Simulation summary

r²SCAN run on Cu2FeSiS4 (Pmn21), In(Si), 1 in 4 finished: substitution energy = 0.6 eV
vdW-DF-cx run on BaSi2 (P4332), Ta(Ba), 12.5% Ta finished: calculated gap between filled and empty levels = 0.000 eV
r²SCAN run on Cs2LiCoC6N6 (Fm-3m), C(i)^{×}, 32-atom cell finished: net spin moment of the cell = 2 μB
PET-OMat-S (machine-learned potential) run on DyCu4In (F-43m), Sn substituting for In, 1 in 4 finished: substitution energy = 0.2 eV